Simulation summary

HfZrO4 (Pc), S on O's site, polar orthorhombic phase, Hf and Zr in alternate (001) planes, charge +2, at a 3-fold site of O, C1 symmetry by HSE06 at r2SCAN's lattice -> bond length S-O (at the defect) 1.674 Å